Simulation summary

With r2SCAN+rVV10, we obtain for the (110) surface of Sc2ZrCo3 [P4/mmm] (8.8 Å film) a total magnetic moment per atom of 0.27 Bohr magnetons per atom.
Calculations on the (100) surface of Fe₂La₂O₃S₂ [I4/mmm] (d_slab = 3.9 Å) with DFT (PBEsol) yield a total magnetic moment per atom of 0.89 Bohr magnetons per atom.
Calculations on CoMnNi₁₄Pd₆Pt₂ [Fmm2] with DFT (PBEsol) yield a total magnetic moment per atom of 0.71 Bohr magnetons per atom.
With SOGGA, we obtain for double perovskite La₂MgO₆Rh a total magnetic moment per atom of 0.10 Bohr magnetons per atom.
With DFT (PBEsol), we obtain for O₈U₃ [Cmmm] a total magnetic moment per atom of 0.18 Bohr magnetons per atom.
With r2SCAN+D3(BJ), we obtain for a sheet of PuI3 [Cmcm] (2 layers) a total magnetic moment per atom of 1.25 Bohr magnetons per atom.
Calculations on Fe₄GaV₃ [Pmmm] with vdW-DF-cx yield a total magnetic moment per atom of 0.19 Bohr magnetons per atom.
Calculations on Ti6Fe3CoZn2 [I4mm] with r2SCAN meta-GGA (remark: doubtful) yield a total magnetic moment per atom of 0.09 Bohr magnetons per atom.
Calculations on the (110) surface of Fe5Pt2Pd2Ni [P4mm] (5.6 Å film) with HSE06 hybrid DFT yield a total magnetic moment per atom of 1.88 Bohr magnetons per atom.
With HISS, we obtain for the (100) surface of Co₂PtRh [I4̄m2] (d_slab = 7.4 Å) a total magnetic moment per atom of 1.53 Bohr magnetons per atom.
With r2SCAN meta-GGA, we obtain for the (110) surface of Au₂MnZn [Fm3̄m] (d_slab = 6.6 Å) a total magnetic moment per atom of 1.13 Bohr magnetons per atom.
Calculations on the (101̄0) surface of Co₃GeMn₂ [P3̄m1] (d_slab = 3.5 Å) with HSE06 hybrid DFT yield a total magnetic moment per atom of 2.32 Bohr magnetons per atom.
With r2SCAN+rVV10, we obtain for AgCo₆Cu₄Ni [Cm] a total magnetic moment per atom of 0.99 Bohr magnetons per atom.
Calculations on Co₅Ni₆Pt₂Rh₃ [C2] with DFT (PBEsol) yield a total magnetic moment per atom of 0.99 Bohr magnetons per atom.
With DFT (PBEsol), we obtain for a (110)-cut slab of Al₂NiRh (thickness ≈ 12 Å, Co substituted for the outermost Al) a total magnetic moment per atom of 0.38 Bohr magnetons per atom.
Calculations on the (101̄0) surface of AlFe₃ [P6₃/mmc] (d_slab = 8.8 Å) with DFT (PBEsol) yield a total magnetic moment per atom of 1.54 Bohr magnetons per atom.
Calculations on CrIr₅ [Cmmm] with r2SCAN meta-GGA yield a total magnetic moment per atom of 0.18 Bohr magnetons per atom.
With HSE06 hybrid DFT, we obtain for Fe₃Pd₅ [P4/mmm] a total magnetic moment per atom of 1.44 Bohr magnetons per atom.
With r2SCAN+D3(BJ), we obtain for NdTe₃ [Cmcm] a total magnetic moment per atom of 0.75 Bohr magnetons per atom.
Calculations on a (001)-cut slab of FeIr₃Ru (~10 Å thick, indexed on the ordered crystal's axes) with vdW-DF-C09 yield a total magnetic moment per atom of 0.32 Bohr magnetons per atom.
With HSE06 hybrid DFT, we obtain for the (010) surface of Ca2CoTeO6 [P21/c] (5.6 Å film) a total magnetic moment per atom of 0.30 Bohr magnetons per atom.
With OFR2, we obtain for CoNi₅ [P2/m] a total magnetic moment per atom of 0.82 Bohr magnetons per atom.
With r2SCAN+rVV10, we obtain for the (110) surface of Cl₆Cs₂MnTl [Fm3̄m] (d_slab = 7.5 Å) a total magnetic moment per atom of 0.40 Bohr magnetons per atom.
With optB88-vdW, we obtain for CoIr₂Ru [Cm] a total magnetic moment per atom of 0.31 Bohr magnetons per atom.
Calculations on the (100) surface of CoFe₅Mn₂ [I4mm] (d_slab = 3.9 Å) with DFT (PBEsol) (remark: doubtful) yield a total magnetic moment per atom of 1.69 Bohr magnetons per atom.
With optPBE-vdW, we obtain for the (101̄0) surface of FeGaIr [P6̄2m] (d_slab = 16.4 Å) a total magnetic moment per atom of 0.98 Bohr magnetons per atom.
With TM, we obtain for Mn₂Si₂Y [I4/mmm] a total magnetic moment per atom of 0.72 Bohr magnetons per atom.
With HISS, we obtain for Be₆Mn₈O₂₄SSeSi₆ [P23] (remark: not the ground state) a total magnetic moment per atom of 0.87 Bohr magnetons per atom.
With r2SCAN meta-GGA, we obtain for a (110)-cut slab of MoNb₄Ta₄ (around 14 Å in thickness, indices relative to the ordered structure's axes, outermost Nb exchanged for Ti) a total magnetic moment per atom of 0.50 Bohr magnetons per atom.
Calculations on a (010) film of Bi2InSbTe6 (about 10 Å thick (on the ordered crystal's own axes), with V for the outermost Sb) with HSE06 hybrid DFT yield a total magnetic moment per atom of 0.20 Bohr magnetons per atom.
With r2SCAN+rVV10, we obtain for the (100) surface of BiCuMnSe₃ [P2₁/m] (d_slab = 15.1 Å) (remark: not the ground state) a total magnetic moment per atom of 0.83 Bohr magnetons per atom.
With DFT-LDA, we obtain for the (0001) surface of Co₂Se₃ [R3̄c] (d_slab = 5.2 Å) a total magnetic moment per atom of 0.11 Bohr magnetons per atom.